YAgTe<sub>2</sub> (space group #113) / a fit to the RPA's screening (on r2SCAN's bands) / range-separation parameter 1.23 Å⁻¹
Ba2AsCl (space group R-3m) / HSE06 / calculated band gap 1.73 eV
molybdenum dinitride (space group #187) / r2SCAN / calculated density 7.26 g/cc / energy relative to competing phases 41 meV/atom / cohesive energy of the solid 5.47 eV/atom
Li<sub>2</sub>CuSb (space group #216) / r2SCAN+rVV10 / B<sub>0</sub> 59 GPa
Mg<sub>4</sub>TeSe<sub>3</sub> (space group #160) / G0W0 with spin-orbit coupling / calculated band gap 3.12 eV
Zr<sub>5</sub>CSb<sub>3</sub> (space group #193) / phonons alone in PBEsol, at 300 K / electron MFP at room temperature 2.3 nm
Pb<sub>2</sub>PtO<sub>4</sub> (space group #55) / r2SCAN / κ-weighted median phonon MFP (r2SCAN, BTE, 300 K) 20.7 nm / average lattice thermal conductivity κ<sub>L</sub> at room temperature without isotope scattering (Boltzmann transport equation, r2SCAN) 2.47 W/mK / relative weight of four-phonon processes in the scattering of heat-conducting phonons at room temperature (r2SCAN Boltzmann transport) 12.7 %
HfTi5C5 (space group C2/m) / r2SCAN / enthalpy of formation -0.92 eV/atom
MnCoAl2 (space group P4/mmm) / r2SCAN / calculated band gap 0.00 eV
Zr<sub>3</sub>AlO(211) slab (space group #221) / PBEsol / γ<sub>surf</sub> 1.66 J/m2
GeSeS (space group #24) / r2SCANh / high-frequency dielectric constant 5.59 / lowest optical phonon frequency ω<sub>opt</sub>(Γ) 60 1/cm / highest Γ-point phonon frequency including LO–TO splitting 412 1/cm
Sc<sub>2</sub>SiTe (space group #166) / r2SCAN / magnetic moment 0.00 Bohr magnetons per atom
Sc<sub>2</sub>ZnS (space group #194) / r2SCAN / magnetic moment 0.00 Bohr magnetons per atom
MnZn<sub>2</sub> (space group #141) / r2SCAN / magnetic moment 0.00 Bohr magnetons per atom
K<sub>2</sub>AgSb (space group #63) / r2SCAN / G 10 GPa / modulus of elasticity in tension 25 GPa
ZnInAsTe (space group #160) / r2SCAN+rVV10 / r2SCAN phonon thermal conductivity in the a direction at room temperature from Boltzmann transport theory 13.23 W/mK / κ<sub>L</sub> along b at room temperature (r2SCAN, phonon BTE) 13.23 W/mK / lattice contribution to the c-axis thermal conductivity at room temperature from Boltzmann transport theory at the r2SCAN level 10.55 W/mK / κ-weighted median phonon MFP (r2SCAN, BTE, 300 K) 199.4 nm / average lattice thermal conductivity κ<sub>L</sub> at room temperature without isotope scattering (Boltzmann transport equation, r2SCAN) 12.53 W/mK / relative weight of four-phonon processes in the scattering of heat-conducting phonons at room temperature (r2SCAN Boltzmann transport) 15.0 %